DFT results

Compound	Space group	Theory	Remark	Mixing enthalpy with respect to C2/m Sn₄HgSe₅ and C2/m Pb₄HgSe₅ [meV atom⁻¹]
Sn₂Pb₂HgSe₅	Cm, #8	r2SCAN	doubtful: the cell and its end members may not have kept one structure	-1.752